crystal; symmetry; theory; average DOS within approximately ±0.2 eV of the Fermi level [states/eV per atom]
CaPdAgSi2; I-4m2; HSE06; 0.345